First-principles data

At the DFT (PBE) level, ScNbGe$_2$ in Pmn2$_1$, orthorhombic (+1.5% biaxial strain in the (100) plane) shows a mean atomic volume of 18.1 Å3/atom.
At the SevenNet-l3i5 (machine-learned potential) level, LaYTa$_2$O$_8$ in P2, monoclinic (+0.8% biaxial strain in the (001) plane) shows a mean atomic volume of 13.5 Å3/atom.